Calculated properties

Task: estimate the RPA+rSE@PBEsol//r2SCAN+rVV10 result for AlMe2Cl on the (110) face of bare GaAs (not dissociated, surface concentration 0.74E14 cm-2) (remark: not checked against measurements; counts from the monomer, though the vapour can be largely dimers).
Answer: adsorption energy (negative if bound) -1.56 eV

Q: What does DD-PBE0 on HSE06 geometries give for substitutional B paired with substitutional N in Si (silicon) (charge -1, spin 1/2, about C3v symmetry, nucleus: Si with 4 Si at 2.36 to 2.38 Å, 3.78 Å from the atom with the most spin, mean of 6 alike) (remark: sensitive to the k-mesh; the isotropic part lacks core polarization)?
A: The isotropic ²⁹Si hyperfine coupling a is -9.63 MHz and the axial ²⁹Si hyperfine coupling b (A∥ = a + 2b) is -1.02 MHz.

Q: What does harmonic transition-state theory on RPBE//rev-vdW-DF2 give for the reaction Al(acac)(CH3)2* → Al(acac)(CH3)* + CH3* on Rh(111) (acac: acetylacetonate) (remark: a bond is so stretched that an adsorbate may be little more than its pieces; the reactant is unbound in this method, so this means little)?
A: The log10 of the forward rate constant in s⁻¹ (200 °C) is 12.6, the log10 of the forward rate constant in s⁻¹ (300 °C) is 12.6 and the log10 of the forward rate constant in s⁻¹ (400 °C) is 12.7.

Task: estimate the transition-state theory on rev-vdW-DF2//r2SCAN+rVV10 result for the reaction O-H* + Ru(tmm)(CO)3 → O-Ru(CO)3(tmm·H)* (Ru(tmm)(CO)3 = tricarbonyl(trimethylenemethane)ruthenium) at a full inhibitor layer of 1,2,4-triazole (bound by triazole + OH* → C2H2N3* + H2O; 3.4 per nm²) on amorphous SiO2 with 4.1 OH per nm² (1.45 nm² cell, gas at 10 Pa) (remark: not checked against measurements; an unconfirmed saddle; one patch of a glass that a learned potential made; the product can fall back, so it assumes a further step that takes 1 s; the slab has a lower form; with estimated vibrations).
Answer: log10 of the net rate per site in s⁻¹, ignoring competing reactions (150 °C) -36.7, log10 of the net rate per site in s⁻¹, ignoring competing reactions (250 °C) -32.4 and log10 of the net rate per site in s⁻¹, ignoring competing reactions (350 °C) -29.5

Task: estimate the DFT-LDA result for perovskite CaTiO3 with 1 Mg for Ti and 1 O vacancy in 8 formula units (lowest arrangement found, stress-free, space group P1, pseudocubic axes a ≤ b ≤ c, single domain at 0 K and fixed strain) (remark: the same calculation in r2SCAN+rVV10 missed its lab check; the cell is polar, so this may be a frozen ferroelectric's response; r2SCAN+rVV10 overestimates undoped CaTiO3's permittivity).
Answer: lowest principal static permittivity 76.8, middle principal static permittivity 109 and highest principal static permittivity 121

Q: What does rev-vdW-DF2 give for the reaction IrCp(CO)2* → Ir(cyclo[CCHCHCHCH])(CO)2* + H* on Ir(211) (remark: it probably has a faster way to split)?
A: The C-H distance in the transition state (breaking bond) is 1.58 Å, the magnitude of the transition state's imaginary frequency (rigid slab) is 820 cm-1, the net Bader charge on the adsorbate in the transition state is -0.17 e and the zero-point correction to the forward barrier is -0.14 eV.

Task: estimate the DFT-LDA result for polar orthorhombic (Pca21) Hf0.5Zr0.5O2 with Se on 3.12% of the anion sites (stress-free, one quasi-random Hf16Zr16O62Se2 cell, single domain, axis 1 the long one and 3 along the polarization as counted from fluorite) (remark: not checked against measurements).
Answer: elastic constant C11 382 GPa, elastic constant C22 347 GPa, elastic constant C33 338 GPa, elastic constant C23 131 GPa, elastic constant C13 126 GPa and elastic constant C12 187 GPa

Task: estimate the r2SCAN meta-GGA result for Hg at the Ga position in GaN (gallium nitride) (in the q = -1 charge state).
Answer: distance from Hg to N (the 4 nearest N) 2.23 Å and stretching force constant between Hg and N (the 4 nearest N) 5.8 eV/Å²